First-principles data

SevenNet-l3i5 (machine-learned potential) predicts that Li2SnGeSe2S2 (Cm) (remark: doubtful: the cell and its end members may not have kept one structure) has a ΔH_mix relative to Li2SnGeS4 (Cm) and Li2SnGeSe4 (Cm) of 0.259 meV per atom.